Simulation summary

TiCuB (titanium copper boride) (space group Cmcm) by PET-OMAD-S (machine-learned potential) -> energy of formation -0.6 eV/atom
MoPt4 (space group I4/m), -1% biaxial strain in the (001) plane by HSE06 hybrid DFT -> lowest optical phonon at the zone centre (negative if imaginary) 118.1 cm⁻¹
wurtz-stannite Ag2CdSiS4 by PET-OMAD-S+D3(BJ) (machine-learned potential) (remark: without LO-TO splitting) -> top optical phonon 530 cm-1
Sr4TeSe3 (space group R-3m), lattice fixed to that of Ba4TeSe3 by r2SCAN meta-GGA -> computed smallest direct gap 2.482 eV
Cs2Bi2O5 (cesium bismuth oxide) (space group P1) by DFT (PBEsol) -> lattice constant a 5.892 Å, density 6.093 g/cm³
CsLiTeCl6 (space group P312), at 8 gigapascals by HSE06 hybrid DFT -> computed smallest direct gap 3.041 eV
W-Al compound WAl (space group Fd-3m) by PET-OMAD-S (machine-learned potential) -> volume 15 Å³/atom
InGaAlVAs4 (space group Pm), +0.8% uniaxial strain along [100] by SevenNet-0 (machine-learned potential) (remark: without LO-TO splitting) -> top optical phonon 285 cm-1